At the LDA level, a (110)-oriented tetragonal InLiO surface [P4/mmm] (8.3 Å film) shows a workfunction of 4.3 eV.
At the GGA-PBE level, a v$_{N}$ (q = 0) center (site 1 of 2) in orthorhombic ordered Ga$_{0.5}$Al$_{0.5}$N [Pmc2$_{1}$] (32-atom cell) shows a total spin moment per cell of 1 μ_B and a maximum spin magnetic moment on a single atom of 0.151 μ_B.
At the PET-OMAD-S (machine-learned potential) level, a (100)-oriented orthorhombic ruthenium ditelluride surface (10.7 Å film) shows a surface energy γ of 1.5 J/m2.
At the PBE+D3(BJ) level, monoclinic HfS$_{8}$SnZr$_{2}$ [P2/m] shows an average distance d$_{avg}$ from Sn to the 6 nearest atoms of 2.582 angstrom.
According to PW91, a Nb$_{Ti}$ center in trigonal O$_{9}$Sr$_{3}$Ti$_{2}$Zr [P$\bar{3}$] (1 in 6) (remark: doubtful: it includes the strain energy of another functional's geometry) has a substitution energy of 1.8 eV.
According to GGA-PBEsol, a v$_{O}$ (q = 0) center (4-fold site) in pyrochlore cadmium pyrotantalate (44-atom cell) has a mean outward displacement of first-shell atoms from the defect site of -0.011 angstrom and a maximum host-atom displacement of 0.022 angstrom.
At the SevenNet-0 (machine-learned potential) level, a (100)-oriented rutile vanadium(IV) oxide surface [P4$_{2}$/mnm] (11.5 Å film) shows a surface energy γ of 0.6 J/m2.
According to GGA-PBEsol, a 2D slab of trigonal HfSeTe [P3m1] (2 layers) has a density of states within about 0.2 eV of the Fermi energy of 0.188 states/eV per atom.